tetragonal Al₂La₃Ba₂O₉ [I4/mmm] by r2SCAN => atomic volume 14.1 Å3/atom